Simulation summary

[derived from a search for surface states (r2SCAN+rVV10)] hexagonal MgBe3Te4 (No. 186) (remark: may differ on a face or cut of like energy): share of the crystal's semilocal gap that the face keeps = 90 %